At the ωB97X-D3(BJ) level, gaseous WH(O)(SiH3O)Cl2 shows a dipole moment of 2.64 D.
At the a mean-field microkinetic model on optB88-vdW//rev-vdW-DF2 (worse than guessing on published processes) level, thermal ALD of Mo on Mo(321) from MoF6, then NH3 (doses: 10 Pa for 2 s then 100 Pa for 10 s, with 5 s purges) (remark: this model missed its lab check; every site acts as a step edge in the model; saturation is unsure, as dense layers rebuild the surface; no growth of Mo, with solid MoN favoured; that may be false, as this functional puts deposition too far uphill) shows a net Mo growth per cycle (100 °C) of 0.00 atoms/nm².
According to optB88-vdW//rev-vdW-DF2, the fragmentation of cyclo[C(CH2CH3)(SiH3)CHCHCHCH] into ethylcyclopentadienyl and SiH3 (all species adsorbed) on the Ru/Si-terminated (110) plane of RuSi in its CsCl-type phase (remark: the same calculation in rev-vdW-DF2 missed its lab check; it probably has a faster way to split) has an activation barrier from the adsorbed reactant of 1.09 eV and an energy of the transition state relative to the gas-phase reactant of -1.08 eV.
At the RPBE on rescaled rev-vdW-DF2 geometries level, In in place of one Mo atom 1.5 Å below the Si-terminated Mo3Si(110) surface (In relaxes off the site) (remark: the same calculation in rev-vdW-DF2 missed its lab check on pure metals) shows a substitution energy (In taken from gaseous InH3 minus 3/2 H2, Mo returned to solid Mo) of -0.30 eV and a segregation energy (from the like site 4.1 Å deep, negative if this site is favored) of -1.53 eV.
According to LAK on r2SCAN geometries, an O atom (bonded to 1 In, 1 Ga and 1 Zn; 3.52 Å from the defect) at an O vacancy holding two H (charge +2; as one H on metal and a hydroxyl; the missing O was bonded to 2 In and 2 Zn; nearest metals In at 2.2 Å, In at 2.6 Å, Zn at 2.7 Å, Zn at 3.0 Å and In at 3.8 Å) in amorphous 2:1:2 indium-gallium-zinc oxide (remark: such values missed their lab check; a learned potential made the glass; the structure isn't a minimum in HSE06) has a quadrupole coupling C_Q of ¹⁷O of 3.86 MHz.
According to r2SCAN ΔSCF on r2SCAN+rVV10 geometries, an O atom (bonded to C, and to Ti of the surface) of intact adsorbed butanal on bare TiN(100) (coverage 0.86 per nm²) (remark: its lab check passed, but had no case like this) has a core-level O 1s binding energy (from the Fermi level, calibrated to one measured line) of 530.53 eV.
At the PBEsol level, random vacancies on the Sc sublattice of scandium monosilicide (space group Cmcm) (6.2 per 100 lattice sites, or 12% of the Sc sites) shows a root-mean-square displacement of the atoms from their lattice sites of 0.06 Å and a largest principal strain against the perfect crystal at equal volume (in any cell, uncertain by up to 2 points) of 0.3 %.
At the r2SCAN + T-matrix and Boltzmann transport level, Zr on Si's site in diamond cubic Si (space group Fd-3m) (neutral, Zr relaxed off the site) (remark: this method missed its lab check) shows a lattice thermal conductivity at 300 K (1e17 defects/cm³) of 164 W/(m K), a lattice thermal conductivity at 300 K (1e18 defects/cm³) of 157 W/(m K), a lattice thermal conductivity at 300 K (1e19 defects/cm³) of 123 W/(m K) and a lattice thermal conductivity at 300 K (1e20 defects/cm³) of 62.0 W/(m K).
According to a mean-field microkinetic model on r2SCAN+rVV10//rev-vdW-DF2 (worse than guessing on published processes), thermal ALD of Rh on Rh(111) from Rh(MeCp)(chd), then HI, then H2 (doses: 10 Pa for 2 s then 100 Pa for 10 s then 100 Pa for 10 s, with 5 s purges, chd: 1,3-cyclohexadiene) (remark: this model missed its lab check; the model has no sink for the precursor's carbon, so any that stays limits growth; the slab's lower magnetic state isn't used; no growth of Rh; that may be false, as this functional puts deposition too far uphill) has a net Rh growth per cycle (300 °C) of 0.15 atoms/nm².
According to ωB97M(2)//PBE0-D3(BJ), the gas-phase reaction Si2H6 + H2O → SiH3(OH) + SiH4 (remark: not checked against measurements) has a reaction enthalpy at 298 K of -87.3 kJ/mol.
At the HSE06 level, O on C's site next to a vacancy of Si in 4H-SiC (space group P63mc) (4H polytype, charge +1, spin 3/2, on the hexagonal site of C and the quasi-cubic site of Si, about Cs symmetry, nucleus: C with 4 Si at 1.88 to 1.90 Å, 2.9 Å from the atom with the most spin, mean of 3 alike) (remark: a state with opposed spins is lower; not HSE06's ground state) shows a principal ¹³C hyperfine value (smallest in size) of 5.38 MHz, a principal ¹³C hyperfine value (middle in size) of 5.46 MHz, a principal ¹³C hyperfine value (largest in size) of 10.5 MHz and a core-polarization part of the isotropic ¹³C hyperfine coupling of -1.63 MHz.
At the r2SCAN level, an O atom (bonded to 1 In and 2 Ga; 1.98 Å from the defect) at an O vacancy (charge +2; the missing O was bonded to 2 In and 1 Ga; nearest metals In at 2.1 Å, In at 2.7 Å, Ga at 3.0 Å, Ga at 3.1 Å and Ga at 3.2 Å) in amorphous In-Ga-O with In:Ga = 1:1 (remark: such values missed their lab check; a learned potential made the glass; includes a lasting rearrangement of the glass) shows a quadrupole coupling C_Q of ¹⁷O of -5.40 MHz and a field-gradient asymmetry η of 0.86.
At the ωB97M-V/C-PCM//B3LYP-D4 level, the aqueous cleavage of the Ge-Ge bond of Ge(GeH3)(OH)2-GeH3 (a cluster model of germanium) by HF with HCl (3 further explicit waters, etchant at 1 mol/L, its parts already together, associative path) (remark: this method missed its lab check) shows a Gibbs energy of the product complex relative to the separated reactants (25 °C) of -9.4 kJ/mol.
According to r2SCAN+rVV10, Al adatom on freestanding h-BN monolayer with one B vacancy and 3 O substituents on its rim (where it lands) has a Bader charge of Al of 0.68 e, a Hirshfeld moment of Al of 0.36 μB, a net spin moment of 1 μB, a shortest Al-O distance of 2.04 Å and a shortest Al-B distance of 2.45 Å.
At the HSE06 on r2SCAN geometries level, a Ga atom (bonded to 4 O; 3.79 Å from the defect) at an O vacancy holding one H (charge -1; as H on metal; the missing O was bonded to 2 In, 1 Ga and 1 Zn; nearest metals In at 1.9 Å, Ga at 1.9 Å, Zn at 2.0 Å, In at 2.7 Å and Ga at 3.6 Å) in amorphous InGaZnO4 generated with a cooling rate of 270 K/ps (remark: such values missed their lab check; a learned potential made the glass; it may ionize in a larger cell; metals trap two of the electrons, and in HSE06 such forms are almost never as stable as charge +1) shows a quadrupole coupling C_Q of ⁷¹Ga of -16.9 MHz.
According to HSE06 (relaxed in HSE06), a V_O filled by one H in amorphous In-Ga-O, In:Ga = 2:1 (remark: a learned potential made the glass; not checked against measurements) has a standard deviation over sites of the reaction energy per H of filling the vacancy from H2 gas (charge 0 when empty and +1 when filled, Fermi level at the conduction band minimum) of 0.21 eV.
At the r2SCAN+rVV10 level, a surface Ti atom (bonded to 7 Si, and to O and N of the adsorbate; 0.1 Å above the adsorbate-free surface's top heavy atom) beside intact adsorbed N2O on clean (001)-oriented C54 TiSi2 surface (coverage 0.64 per nm²) (remark: the thin slab distorts; the surface is metastable, as it has a lower form; at best metastable, as a reacted form is lower) shows a shortest bond length Ti-Si of 2.62 Å, a longest bond length Ti-Si of 2.87 Å, a bond length Ti-O (to the adsorbate) of 1.92 Å and a bond length Ti-N (to the adsorbate) of 2.12 Å.
At the harmonic transition-state theory on r2SCAN+rVV10//rev-vdW-DF2 level, the reaction Ta(N(CH3)2)3N* → Ta(N(CH3)2)3* + N* on N-terminated ε-TaN(10-11) (remark: the same calculation in rev-vdW-DF2 missed its lab check on barriers; a lower path, on which other bonds change too, may exist) shows a log10 of the forward rate constant in s⁻¹ (200 °C) of -12.2, a log10 of the forward rate constant in s⁻¹ (300 °C) of -7.9, a log10 of the forward rate constant in s⁻¹ (400 °C) of -4.8 and a log10 of the backward rate constant in s⁻¹ (300 °C, per site at unit coverages) of 0.2.
According to r2SCAN-D4//ωB97X-D3(BJ), dissociative ionization of gas-phase CF3CF=CH2 by electron impact to give F⁺ + CH2CFCF2 + 2e⁻ (parent molecule: 2,3,3,3-tetrafluoropropene) has a thermochemical threshold energy at 0 K of 22.29 eV.
At the r2SCAN-D4//ωB97X-D3(BJ) level, gaseous Si(NiPr2) (name: (diisopropylamido)silicon) (remark: not checked against measurements) shows a vertical ionization energy of 6.35 eV and an adiabatic ionization energy of 5.95 eV.
At the rev-vdW-DF2 level, CO2 on Si-terminated NbSi2(10-12) (remark: the surface itself rearranges; some starts fell apart, so it may be short-lived) shows a zero-point energy change on adsorption of -0.01 eV, a net Bader charge on the adsorbate of -1.31 e, a work function change on adsorption (one adsorbate per 1.53 nm²) of 0.23 eV and a highest harmonic wavenumber of the adsorbate of 1730 cm-1.
According to PBEsol ΔSCF on r2SCAN geometries, a Ti atom (bonded to 5 N at 2.00 to 2.15 Å and 1 C at 2.15 Å; bonded to the added C; in the electrode's outer plane) at C on O's site (in the electrode's outer plane) in a stack of amorphous HfO2 layer between (001)-oriented TiN electrodes with an additional 5.2 oxygen atoms per square nanometre (remark: atoms' shifts narrowly missed their lab check; one small model of the interface; the stack has a lower, rebuilt form; includes a wider rearrangement of the stack; atoms move off their sites) has a core-level Ti 2p3/2 binding energy (from the Fermi level, calibrated to one measured line) of 455.81 eV, a core-level Ti 2p binding-energy shift (relative to the mean line inside the electrode without the defect) of 0.30 eV, an initial-state part of the Ti 2p shift (relative to the mean line inside the electrode without the defect) of 0.09 eV and a final-state (screening) part of the Ti 2p shift (relative to the mean line inside the electrode without the defect) of 0.21 eV.
At the LC-ωPBE-D3(BJ)/SMD//B3LYP-D4 level, Si–N bond cleavage in the silicon nitride cluster model Si(OH)3-N(SiH3)2 by two HF molecules in aqueous solution (3 further explicit waters, etchant at 1 mol/L, its parts already together, associative path) (remark: this method missed its lab check; ωB97M-V's Si-N barriers are far below those from measured etch rates) shows a Gibbs energy barrier at 25 °C (largest rise from the reactants or any minimum reached first) of 65.1 kJ/mol and a log10 of the Eyring rate per bond in s⁻¹ (25 °C, 1 mol/L of preassociated etchant) of 1.4.
According to RPBE + transition-state theory with r2SCAN vibrations, Ni5Al3 (space group Cmmm) (0.2 at.% excess Al, with the a axis shorter than b) (remark: the same calculation in r2SCAN missed its lab check on diffusion in compounds; a lower path may exist) has a Arrhenius activation energy at 300 °C of the net-transport (not tracer) diffusivity of Al (along a) of 2.71 eV, a log10 of the net-transport (not tracer) diffusivity of Al in cm²/s at 100 °C (along a) of -39.8, a log10 of the net-transport (not tracer) diffusivity of Al in cm²/s at 300 °C (along a) of -27.0 and a log10 of the net-transport (not tracer) diffusivity of Al in cm²/s at 400 °C (along a) of -23.5.